Simulation summary

Within HSE06 hybrid DFT, a B dopant on a Ga site complexed with a Ga vacancy defect in zinc blende GaAs (charge -1, spin 1, about Cs symmetry, nucleus: As with 1 B at 2.16 Å and 3 Ga at 2.49 Å, 3.56 Å from the atom with the most spin) is found to have an arsenic-75 quadrupolar coupling constant C_Q of 28.7 MHz, a η of 0.37, a ∫(ρ↑ − ρ↓) dV over the atom's Voronoi cell of 0.028 electrons, a spin-up minus spin-down s occupation in the atom's PAW sphere of 0.002 electrons and a N_p↑ − N_p↓ in the atom's PAW sphere of 0.016 electrons.